Calculated properties

cubic AlTi3C in Pm-3m, No. 221, +1.5% [110] uniaxial strain by PBEsol => lowest zone-centre optic mode frequency (negative when imaginary) 221.6 1/cm